Computed values

compound; space group; case; method; remark; result
CoRu₂; P3̄m1; -; r2SCAN; -; "density of states within about 0.2 eV of the Fermi level 1.192 states/eV per atom; mean Fermi velocity 4.298 10⁵ m/s; spin polarisation near the Fermi level -23.31 %; largest spin moment on one atom 1.975 μB"
Ga2AlAs3; Cc; (010) surface, 10.4 Å film; HSE06; -; electron affinity 3.58 eV
Al₂GaPdLa; -; (100) thin film, t_film ≈ 9 Å, surface ∥ parent {100}_tet; r2SCAN; -; density of states within about 0.2 eV of the Fermi level 0.626 states/eV per atom
CrHfCN; P3m1; neutral Hf-on-Cr antisite (site 1 of 3), 48-atom cell; r2SCAN; -; "mean outward shift of the defect site's first shell of neighbours 0.048 Å; largest shift of a host atom 0.101 Å"
Zr₈C₃N₄; C2/m; neutral carbon on the nitrogen site (C_N) (site 2 of 3), pure-element reservoirs, 30-atom supercell; r2SCAN; -; formation energy 1.47 eV
AgAuF₆; P312; -; r²SCAN+D3(BJ); -; "calculated widest gap near the Fermi level 0.766 eV; calculated gap between filled and empty levels 0.766 eV"
Re₂SSe₃; P1̄; two-dimensional crystal, 1-layer; MS0; -; electron affinity 3.96 eV
SrPt2B; P3212; C substituting for B, 1 in 9; r²SCAN+SOC; -; density of states within about 0.4 eV of the Fermi level 0.339 states/eV per atom
SnGaPdSc₃; I4/mmm; -; rev-vdW-DF2; doubtful: it includes the strain energy of another functional's geometry; formation energy -0.67 eV/atom
Sn₃Ge₇Si₂; C2; neutral tin vacancy (V_Sn) (next to 2 Ge and 2 Sn), 36 atoms per supercell; PBEsol; -; density of states within about 0.4 eV of the Fermi level 0.208 states/eV per atom
double perovskite TaAlCa₂O₆; -; -; PBEsol; -; lowest optical phonon at the zone centre (negative if imaginary) 103.3 cm⁻¹
Ga₆Sr; P4/mmm; mercury on the gallium site (Hg_Ga) (3-fold site), sublattice concentration 1/24; r2SCAN; -; density of states within about 0.4 eV of the Fermi level 0.274 states/eV per atom